{"compound": "TiSnTe", "space_group": "P4/nmm, #129", "method": "DFT-PBEsol", "remark": "doubtful: two programs disagree under PBEsol", "resistivity times mean free path, ρλ (along c) [10⁻¹⁶ Ω m²]": 185.6}
{"compound": "SrHfAu2Ga2", "space_group": "P-6m2, #187", "method": "DFT (r2SCAN)", "resistivity times mean free path, ρλ (along c) [10⁻¹⁶ Ω m²]": 27.18}
{"compound": "Ca2Sn2GeP", "space_group": "P4mm, #99", "method": "DFT (r2SCAN)", "resistivity times mean free path, ρλ (along c) [10⁻¹⁶ Ω m²]": 57.15}
{"compound": "CaMg2Pt2", "space_group": "I4/mmm", "system": "on the lattice of CaMg2Au2", "method": "DFT-PBEsol", "resistivity times mean free path, ρλ (along c) [10⁻¹⁶ Ω m²]": 9.105}
{"compound": "Zr2Hf3Ir", "space_group": "R-3m, #166", "system": "using the Zr2Ti3Ir cell parameters", "method": "DFT (r2SCAN)", "resistivity times mean free path, ρλ (along c) [10⁻¹⁶ Ω m²]": 13.08}
{"compound": "W2Al", "space_group": "P63/mmc, #194", "method": "DFT (r2SCAN)", "resistivity times mean free path, ρλ (along c) [10⁻¹⁶ Ω m²]": 10.02}
{"compound": "LaAg2Al3", "space_group": "P6/mmm, #191", "system": "using the LaPd2Al3 cell parameters", "method": "DFT (r2SCAN)", "resistivity times mean free path, ρλ (along c) [10⁻¹⁶ Ω m²]": 23.84}
{"compound": "TiNi2P2", "space_group": "I4/mmm, #139", "system": "using the ScNi2P2 cell parameters", "method": "DFT (r2SCAN)", "resistivity times mean free path, ρλ (along c) [10⁻¹⁶ Ω m²]": 27.50}
{"compound": "Mg2YAg3", "space_group": "P4/mmm, #123", "method": "DFT (r2SCAN)", "resistivity times mean free path, ρλ (along c) [10⁻¹⁶ Ω m²]": 12.63}
{"compound": "SrZn2PtGe", "space_group": "I4mm, #107", "system": "using the SrMg2PtGe cell parameters", "method": "DFT (r2SCAN)", "resistivity times mean free path, ρλ (along c) [10⁻¹⁶ Ω m²]": 11.73}
{"compound": "LaSc2Ga2", "space_group": "I4/mmm, #139", "method": "DFT (r2SCAN)", "resistivity times mean free path, ρλ (along c) [10⁻¹⁶ Ω m²]": 17.42}
{"compound": "SrAgZn", "space_group": "P4/nmm, #129", "method": "DFT (r2SCAN)", "resistivity times mean free path, ρλ (along c) [10⁻¹⁶ Ω m²]": 36.87}